NiPtCd2Al8 [P2/m], +1.5% biaxial strain in the (001) plane by PBEsol -> density of states within about 0.4 eV of the Fermi energy 0.314 states/eV per atom, elastic strain energy 3.751 meV atom⁻¹, avg. in-plane stress (+ = tension) 2.267 GPa
HfZrTi2W8 [P3m1] by LDA -> density of states within about 0.4 eV of the Fermi energy 0.601 states/eV per atom
CaPt2Al9 [P6/mmm], +2% biaxial strain in the (0001) plane by LAK -> density of states within about 0.4 eV of the Fermi energy 0.340 states/eV per atom
MoTe2 [Pa-3] by WC -> density of states within about 0.4 eV of the Fermi energy 0.619 states/eV per atom, spin polarization near the Fermi level -47.51 %, maximum spin magnetic moment on a single atom 2.422 μ_B
Rh6B2Sn5 [P-62m], -0.8% uniaxial strain along [11-20] by PBEsol -> density of states within about 0.4 eV of the Fermi energy 0.308 states/eV per atom, elastic strain energy 0.673 meV atom⁻¹, uniaxial stress σ (positive in tension) -1.620 GPa
Zr3CN2 [P-3m1] by r²SCAN -> density of states within about 0.4 eV of the Fermi energy 0.284 states/eV per atom, relative energy vs. the C2/m ordering with 44% heteroatomic pairs 9.227 meV atom⁻¹
VO2(B) by LDA -> density of states within about 0.4 eV of the Fermi energy 0.509 states/eV per atom, spin polarization near the Fermi level 64.69 %, maximum spin magnetic moment on a single atom 1.123 μ_B
TiMo2ReS8 [Imm2] by r²SCAN+rVV10 -> density of states within about 0.4 eV of the Fermi energy 0.165 states/eV per atom